Compound & Space group & observed & Theory & E_f [eV atom⁻¹] \\
\hline
BaNi2PtO6 & P312 & - & PBE+U & -1.41 \\
Hf2Ni6Be11 & R-3m & - & r²SCAN & -0.35 \\
Ba2PtI2 & Pnma & - & r2SCAN+rVV10 & -1.53 \\
ordered Ga0.5Al0.5F2 & F-43m & - & PBE & -2.79 \\
rock-salt InSb & Fm-3m & InSb (zincblende, F-43m): formation enthalpy = -30.5 kJ/mol (300 K) & r²SCAN & -0.05 \\
CaPt & Cmcm & - & PBE & -0.86 \\
NaSbS2 & Pm & - & r2SCAN+rVV10 & -0.78 \\
ThNF & Pmmn & - & HSE06 & -2.86 \\